Computed values

According to DFT-PBE, the (001) surface plane of cobalt nickel silicide (CoNiSi2) (P21) (slab thickness = 13.4 Å) has a mean distance to the nearest neighbour of 2.320 Å, a distance between the film's outermost nuclei of 11.95 Å and a shortest distance between two atoms of 2.286 Å.
At the PBE+D3(BJ) level, a freestanding sheet of BiSb3Te6 (Pm) (thickness 1 layer) shows a mean distance to the nearest neighbour of 3.020 Å, a height between the outermost atoms of 7.476 Å, a lattice constant a of 4.263 Å and a lattice constant b of 7.396 Å.
According to DFT-PBE, the (100) surface plane of Au-Ga compound AuGa (Pnma) (slab thickness = 9.3 Å) has a mean distance to the nearest neighbour of 2.627 Å, a distance between the film's outermost nuclei of 8.156 Å and a shortest distance between two atoms of 2.604 Å.
At the PBE+D3(BJ) level, a freestanding sheet of tin platinum sulfide (SnPtS4) (C2/m) (thickness 1 layer) shows a mean distance to the nearest neighbour of 2.430 Å, a height between the outermost atoms of 2.828 Å, a lattice constant a of 3.603 Å and a lattice constant b of 6.223 Å.
At the DFT-PBE level, the (001) surface of FeGa3 (P42/mnm) (9.9 Å film) (remark: doubtful) shows a mean distance to the nearest neighbour of 2.412 Å, a distance between the film's outermost nuclei of 9.660 Å and a shortest distance between two atoms of 2.332 Å.
According to DFT-PBEsol, the (001) surface of rock-salt HfC (Fm-3m) (4.6 Å film) has a mean distance to the nearest neighbour of 2.194 Å, a distance between the film's outermost nuclei of 2.221 Å and a shortest distance between two atoms of 2.194 Å.
At the DFT-PBE level, the (110) surface plane of rubidium sodium titanium fluoride (RbNaTiF6) (F-43m) (slab thickness = 6.0 Å) shows a mean distance to the nearest neighbour of 2.024 Å, a distance between the film's outermost nuclei of 5.531 Å and a shortest distance between two atoms of 1.822 Å.
At the DFT-PBEsol level, the S (11-20) surface (Pm-3m) (slab thickness = 16.0 Å) shows a mean distance to the nearest neighbour of 2.450 Å, a distance between the film's outermost nuclei of 13.93 Å and a shortest distance between two atoms of 2.399 Å.
According to DFT-PBEsol, the Mg2SnSiN4 (100) surface (I-4) (slab thickness = 7.1 Å) has a mean distance to the nearest neighbour of 1.855 Å, a distance between the film's outermost nuclei of 6.357 Å and a shortest distance between two atoms of 1.710 Å.
At the DFT-r2SCAN level, the (010) surface of Ga3PAs2 (Imm2) (11.8 Å film) shows a mean distance to the nearest neighbour of 2.384 Å, a distance between the film's outermost nuclei of 10.36 Å and a shortest distance between two atoms of 2.332 Å.
According to DFT-PBEsol, the hcp Y (11-20) surface (slab thickness = 5.4 Å) has a mean distance to the nearest neighbour of 3.363 Å, a distance between the film's outermost nuclei of 3.421 Å and a shortest distance between two atoms of 3.363 Å.
At the DFT-PBEsol level, the rock salt ZrN (001) surface (Fm-3m) (slab thickness = 11.4 Å) shows a mean distance to the nearest neighbour of 2.234 Å, a distance between the film's outermost nuclei of 9.237 Å and a shortest distance between two atoms of 2.169 Å.
At the DFT-PBEsol level, the (110) surface of HgMgS2 (P4/mmm) (10.7 Å film) shows a mean distance to the nearest neighbour of 2.612 Å, a distance between the film's outermost nuclei of 8.398 Å and a shortest distance between two atoms of 2.502 Å.
According to DFT-PBE, the (10-10) surface plane of titanium vanadium carbide (TiVC2) (R-3m) (slab thickness = 3.5 Å) has a mean distance to the nearest neighbour of 1.987 Å, a distance between the film's outermost nuclei of 2.270 Å and a shortest distance between two atoms of 1.941 Å.
According to DFT-PBE, the (110) surface plane of titanium tantalum silicide (TiTaSi4) (F222) (slab thickness = 8.3 Å) has a mean distance to the nearest neighbour of 2.526 Å, a distance between the film's outermost nuclei of 7.312 Å and a shortest distance between two atoms of 2.488 Å.
At the DFT-r2SCAN level, the zinc blende CdS (110) surface (F-43m) (slab thickness = 8.2 Å) shows a mean distance to the nearest neighbour of 2.488 Å, a distance between the film's outermost nuclei of 6.585 Å and a shortest distance between two atoms of 2.472 Å.
According to DFT-r2SCAN, the (001) surface of PtCu2 (P21/m) (12.8 Å film) has a mean distance to the nearest neighbour of 2.559 Å, a distance between the film's outermost nuclei of 10.60 Å and a shortest distance between two atoms of 2.545 Å.
According to DFT (LDA), the (010) surface plane of tantalum niobium tungsten oxide (TaNbW2O8) (Cmmm) (slab thickness = 7.0 Å) has a mean distance to the nearest neighbour of 1.929 Å, a distance between the film's outermost nuclei of 7.037 Å and a shortest distance between two atoms of 1.836 Å.
At the DFT-PBE level, the (100) surface plane of titanium vanadium oxide (TiVO4) (I-4m2) (slab thickness = 5.7 Å) shows a mean distance to the nearest neighbour of 1.853 Å, a distance between the film's outermost nuclei of 4.573 Å and a shortest distance between two atoms of 1.752 Å.
At the DFT-PBEsol level, the (10-10) surface of L11 PtCu (R-3m) (6.2 Å film) shows a mean distance to the nearest neighbour of 2.558 Å, a distance between the film's outermost nuclei of 5.212 Å and a shortest distance between two atoms of 2.512 Å.
At the DFT (LDA) level, the (100) surface plane of hafnium titanium oxide (HfTiO4) (P-421m) (slab thickness = 7.0 Å) shows a mean distance to the nearest neighbour of 1.887 Å, a distance between the film's outermost nuclei of 6.607 Å and a shortest distance between two atoms of 1.795 Å.
At the PBE+D3(BJ) level, a freestanding sheet of ReSSe (P-3m1) (thickness 1 layer) shows a mean distance to the nearest neighbour of 2.445 Å, a height between the outermost atoms of 3.458 Å and a lattice constant a of 3.088 Å.
According to DFT-PBEsol, the Al2GaNP2 (11-20) surface (P3m1) (slab thickness = 5.5 Å) has a mean distance to the nearest neighbour of 2.101 Å, a distance between the film's outermost nuclei of 4.346 Å and a shortest distance between two atoms of 1.810 Å.
According to DFT-PBE, the (100) surface plane of VO2(R) (slab thickness = 4.6 Å) has a mean distance to the nearest neighbour of 1.799 Å, a distance between the film's outermost nuclei of 4.183 Å and a shortest distance between two atoms of 1.795 Å.
According to DFT-PBEsol, a slab model of the (10-10) surface of Al-Cu compound AlCu (film thickness ~7 Å, {211}-oriented with respect to the parent cubic axes, Ru in place of the outermost Cu) has a mean distance to the nearest neighbour of 2.460 Å, a height between the outermost atoms of 6.475 Å and a distance from a replaced site to the nearest atom of the rest of the film of 2.458 Å.
According to DFT-PBEsol, the Bi3SbSe2Te4 (010) surface (Cm) (slab thickness = 8.6 Å) has a mean distance to the nearest neighbour of 2.801 Å, a distance between the film's outermost nuclei of 6.743 Å and a shortest distance between two atoms of 2.690 Å.
According to DFT-r2SCAN, the Mg4PBr5 (10-10) surface (P-62m) (slab thickness = 6.8 Å) has a mean distance to the nearest neighbour of 2.529 Å, a distance between the film's outermost nuclei of 4.963 Å and a shortest distance between two atoms of 2.418 Å.
At the DFT (LDA) level, the (110) surface plane of indium antimonide (InSb) (slab thickness = 6.8 Å) shows a mean distance to the nearest neighbour of 2.799 Å, a distance between the film's outermost nuclei of 5.118 Å and a shortest distance between two atoms of 2.788 Å.
At the DFT-PBE level, the In3PAs2 (11-20) surface (P3m1) (slab thickness = 4.3 Å) shows a mean distance to the nearest neighbour of 2.570 Å, a distance between the film's outermost nuclei of 2.811 Å and a shortest distance between two atoms of 2.511 Å.
At the DFT-PBEsol level, the (010) surface plane of Ni-Cu-Al compound Ni2Cu3Al5 (Cm) (slab thickness = 4.0 Å) shows a mean distance to the nearest neighbour of 2.413 Å, a distance between the film's outermost nuclei of 2.302 Å and a shortest distance between two atoms of 2.382 Å.
According to DFT-PBE, the (110) surface plane of barium sulfide (Ba2S3) (I41md) (slab thickness = 4.3 Å) has a mean distance to the nearest neighbour of 2.637 Å, a distance between the film's outermost nuclei of 2.082 Å and a shortest distance between two atoms of 2.128 Å.
At the PBE+D3(BJ) level, a freestanding sheet of TiSSe (P3m1) (N = 2 layers) shows a mean distance to the nearest neighbour of 2.452 Å, a height between the outermost atoms of 8.784 Å and a mean spacing of the layers of 5.787 Å.